Calculated properties

S(413) in Pa3̄, no. 205 by r2SCAN+D4 => surface energy 0.14 J/m²
ScRe2CoB3 in Cmcm, (010) surface by r²SCAN => surface energy 2.71 J/m²
CoBr₂(110) in Pna2₁, no. 33 by r²SCAN => surface energy 0.30 J/m²
Mn₅BeB₂(101) in I4/mcm, no. 140 by r²SCAN => surface energy 2.64 J/m²
Co₂GaGe(202̄1) in P6̄m2, no. 187 by r²SCAN => surface energy 1.16 J/m²
ordered Mg₀.₅Cd₀.₅As₄(011) in P1̄, no. 2 by r2SCAN+rVV10 => surface energy 0.72 J/m²
La₁₃Gd₃O₂₃(011̄1) in P3m1, no. 156 by r²SCAN => surface energy 0.76 J/m²
Cs₂Se₂O₇(001) in P2₁, no. 4 by r²SCAN => surface energy 0.10 J/m²
LiCdBi(110) in F4̄3m, no. 216 by r2SCAN+D4 => surface energy 0.41 J/m²
MnFeSi(210) in Pnma, no. 62 by r²SCAN => surface energy 1.89 J/m²
ScW2Re2C4 in P3m1, (0001) surface by r²SCAN => surface energy 3.41 J/m²
Cs₂SbCl₆(110) in I4₁/amd, no. 141 by r²SCAN => surface energy 0.12 J/m²
Lu₃Sc₅Ni₈(211) in Pm3̄m, no. 221, nonmagnetic calculation by r²SCAN => surface energy 1.55 J/m²
TiW₄SiB₂(213) in I4/mcm, no. 140 by r²SCAN => surface energy 3.14 J/m²
Ta4Mn5CoAl2 in P-4m2, (100) surface by r²SCAN => surface energy 2.38 J/m²
SrTh₂H₆(001) in P4/nmm, no. 129 by r²SCAN => surface energy 0.39 J/m²